Computed values

Q: What does r2SCAN meta-GGA give for Ti4NbS8 (space group R-3m)?
A: The elastic constant (C11) is 172 GPa, the elastic constant (C12) is 46.0 GPa, the elastic constant (C13) is 49.8 GPa, the elastic constant (C33) is 137 GPa, the elastic constant (C44) is 58.4 GPa and the elastic constant (C14) is -14.6 GPa.

Q: What does r2SCAN meta-GGA give for monoclinic W$_{4}$Sr$_{7}$O$_{19}$ (space group C2/m)?
A: The elastic constant (C44) is 49.0 GPa, the elastic constant (C55) is 70.0 GPa, the elastic constant (C66) is 27.1 GPa, the elastic constant (C15) is -4.9 GPa, the elastic constant (C25) is -9.8 GPa and the elastic constant (C35) is 4.5 GPa.

Q: What does r2SCAN meta-GGA give for tetragonal AlGa$_{8}$In$_{2}$ (space group P4/mmm)?
A: The elastic constant (C11) is 73.8 GPa, the elastic constant (C12) is 38.7 GPa, the elastic constant (C13) is 47.0 GPa, the elastic constant (C33) is 44.4 GPa, the elastic constant (C44) is 6.1 GPa and the elastic constant (C66) is 11.5 GPa.

Q: What does r2SCAN meta-GGA give for trigonal CrSrTeO$_{6}$ (space group P312)?
A: The elastic constant (C11) is 231 GPa, the elastic constant (C12) is 115 GPa, the elastic constant (C13) is 54.5 GPa, the elastic constant (C33) is 116 GPa, the elastic constant (C44) is 41.4 GPa and the elastic constant (C15) is -19.7 GPa.

Task: estimate the r2SCAN meta-GGA result for trigonal AlZnAu$_{2}$Mg (space group P3m1).
Answer: elastic constant (C11) 152 GPa, elastic constant (C12) 65.7 GPa, elastic constant (C13) 64.2 GPa, elastic constant (C33) 220 GPa, elastic constant (C44) 29.9 GPa and elastic constant (C14) -3.1 GPa

Q: What does r2SCAN meta-GGA give for monoclinic Sc$_{6}$AsS$_{5}$ (space group C2/m)?
A: The elastic constant (C44) is 82.2 GPa, the elastic constant (C55) is 81.4 GPa, the elastic constant (C66) is 60.5 GPa, the elastic constant (C15) is -28.7 GPa, the elastic constant (C25) is 29.3 GPa and the elastic constant (C35) is -0.7 GPa.

Q: What does r2SCAN meta-GGA give for orthorhombic AlCr$_{5}$Ta$_{6}$ (space group Immm)?
A: The elastic constant (C44) is 62.4 GPa, the elastic constant (C55) is 99.1 GPa and the elastic constant (C66) is 62.2 GPa.

Q: What does r2SCAN meta-GGA give for monoclinic SnPt$_{2}$Sr$_{2}$ (space group C2/c)?
A: The elastic constant (C44) is 26.9 GPa, the elastic constant (C55) is 38.5 GPa, the elastic constant (C66) is 35.8 GPa, the elastic constant (C15) is -9.0 GPa, the elastic constant (C25) is 1.6 GPa and the elastic constant (C35) is -8.5 GPa.